Computed values

At the r2SCAN level, Ta7Si (space group Pm-3, #200) shows a density of 15.33 g/cm³, an energy above competing phases of 86 meV/atom, a cohesive energy of 7.71 eV/atom and a states at Fermi level of 0.91 per eV per atom.
According to r²SCAN+rVV10, ScNiAg3Bi3 (space group Pmm2, #25) has a formation energy of -0.23 eV per atom.
According to r²SCAN+rVV10, SiSeF8 (space group P-1) has a formation energy of -2.60 eV per atom.
According to the RPA on formation and cohesion (on r²SCAN's orbitals), RaHfO3 (space group Pm-3m) has a formation energy by the RPA of -3.59 eV per atom and a cohesive energy by the RPA of 6.61 eV per atom.
According to r2SCAN, Co3Pt2O7 (space group P3, #143) has a calculated band gap of 0.00 eV.
According to r²SCAN+rVV10, La2CoSb3 (space group P-1) has a formation energy of -0.98 eV per atom.
At the r2SCAN level, Mg5Ta3N8 (space group R-3m, #166) shows a volume of 10.4 Å³ per atom.
At the r2SCAN level, Hf2NbO6 (space group P6_3/mmc, #194) shows a volume of 13.1 Å³ per atom.
According to r2SCAN, Li2Mn2GeTe5 (space group Cmc2_1, #36) has a formation energy of -0.58 eV per atom.
At the r²SCAN+U level, CeClF (space group P42/mmc) shows a density of 3.92 g/cm³, an energy above competing phases of 278 meV/atom and a states at Fermi level of 0.50 per eV per atom.
At the r2SCAN level, CaCdVO3Te (space group P2_1, #4) shows a volume of 18.4 Å³ per atom.
According to r²SCAN+rVV10, YBi2SbTe6 (space group R-3m, #166) has a net magnetic moment of 0.00 μB per atom.